DFT results

B2GP-PLYP-D3(BJ)//ωB97X-D3(BJ) run on the gas-phase dissociation Si(SiH3)Cl2 → Si(SiH3)Cl + Cl (remark: not checked against measurements) finished: BDE(0 K) = 3.58 eV
PBE0-D3(BJ)//ωB97X-D3(BJ) run on reaction NHBr(g) → NH(g) + Br(g) (remark: not checked against measurements) finished: BDE(0 K) = 2.24 eV
ωB97M-V//ωB97X-D3(BJ) run on reaction SiH₃Br(g) → SiH₂Br(g) + H(g) (remark: not checked against measurements) finished: BDE(0 K) = 3.88 eV
ωB97M-V//ωB97X-D3(BJ) run on gas-phase dissociation W(CO)5(CNMe) → W(CO)5 + CNMe, CNMe: methyl isocyanide (remark: not checked against measurements) finished: BDE(0 K) = 2.11 eV
B2GP-PLYP-D3(BJ)//ωB97X-D3(BJ) run on the gas-phase dissociation Mo(CO)5(CNMe) → Mo(CO)5 + CNMe, CNMe: methyl isocyanide (remark: not checked against measurements) finished: BDE(0 K) = 2.01 eV
B2GP-PLYP-D3(BJ)//ωB97X-D3(BJ) run on gas-phase dissociation Ti(NMe2)(OH)3 → Ti(NMe2)(OH)2 + OH (remark: not checked against measurements) finished: BDE(0 K) = 4.66 eV
B2GP-PLYP-D3(BJ)//ωB97X-D3(BJ) run on gas-phase dissociation BCl(OiPr) → BCl + OiPr (remark: not checked against measurements) finished: BDE(0 K) = 4.36 eV
PBE0-D3(BJ)//ωB97X-D3(BJ) run on gas-phase dissociation Ir(allyl)(CO) → Ir(allyl) + CO (remark: not checked against measurements) finished: BDE(0 K) = 2.77 eV
PBE0-D3(BJ)//ωB97X-D3(BJ) run on reaction ZrCl₄(g) → ZrCl₃(g) + Cl(g) (remark: not checked against measurements) finished: BDE(0 K) = 4.86 eV
ωB97M-V//ωB97X-D3(BJ) run on gas-phase dissociation SnMe3(dmp) → SnMe3 + dmp, dmp: 3-dimethylaminopropyl (remark: not checked against measurements) finished: BDE(0 K) = 2.95 eV
r²SCAN-D4//ωB97X-D3(BJ) run on reaction CFCl₃(g) → CFCl₂(g) + Cl(g) (remark: not checked against measurements) finished: BDE(0 K) = 3.03 eV
PBE0-D3(BJ)//ωB97X-D3(BJ) run on vapor-phase ZnCl(NiPr₂) splitting into neutral ZnCl and NiPr₂ fragments (remark: not checked against measurements) finished: BDE(0 K) = 2.88 eV